Computed values

O₁₃P₂W₃ [P1̄] / r2SCAN+rVV10 / ratio of the highest to the intermediate plasma energy ħω_p 1.3